{"formula": "ordered SrZr0.5Ti0.5O3", "sg": "P4/mmm, no. 123", "case": "in the unit cell of Ba2ZrTiO6", "xc": "DD-r2SCANH", "onset of strong absorption (10 per μm) [eV]": 4.840, "reflectance at 589 nm [%]": 12.42, "refractive index at 589 nm": 2.088, "extinction coefficient at 589 nm": 0.000, "refractive index at 193 nm": 1.935, "extinction coefficient at 193 nm": 0.734}
{"formula": "Sr2NbN3", "sg": "C2/c", "xc": "DFT-r2SCAN", "remark": "doubtful", "mean electron mass [m_e]": 1.01}
{"formula": "ordered InP0.25As0.25Sb0.5", "sg": "Pmm2, no. 25", "xc": "PET-OMat-S (machine-learned potential)", "volume [Å³/atom]": 32.1}
{"formula": "Cd5Mg2STe6", "sg": "Cm, no. 8", "xc": "DFT-r2SCAN", "mean distance from the Mg site to its first shell of neighbours [Å]": 2.717}
{"formula": "ordered Hg0.4Zn0.6S0.8Se0.2", "sg": "I-4m2, no. 119", "xc": "PET-MAD-S 1.6 (machine-learned potential)", "bulk modulus [GPa]": 64}
{"formula": "Nb5Se4", "sg": "I4/m, no. 87", "case": "under biaxial strain of +3% in the (110) plane", "xc": "DFT-HSE06", "density of states within about 0.2 eV of the Fermi level [states/eV per atom]": 0.388}
{"formula": "TlSe-type In0.5Ga0.5Se", "case": "at 0.5 GPa", "xc": "N12", "computed band gap [eV]": 0.00}
{"formula": "Ni2CuAl4", "sg": "R-3m, no. 166", "xc": "vdW-DF", "remark": "doubtful: it includes the strain energy of another functional's geometry", "energy of formation [eV/atom]": -0.45}
{"formula": "Fe9CoPt2", "sg": "C2/m, no. 12", "xc": "DFT-PBEsol", "volume [Å³/atom]": 12.0}
{"formula": "LaCuPb", "sg": "P63mc", "case": "-1.5% biaxial strain in the (10-10) plane", "xc": "DFT-HSE06", "computed band gap [eV]": 0.00}
{"formula": "ordered W0.5Mo0.5Si2C3", "sg": "P3m1, no. 156", "xc": "DFT-HSE06", "density of states within about 0.4 eV of the Fermi level [states/eV per atom]": 0.207}
{"formula": "Mg2Pb5S5Se2", "sg": "Cm", "xc": "PET-OMat-S (machine-learned potential)", "volume [Å³/atom]": 25.3}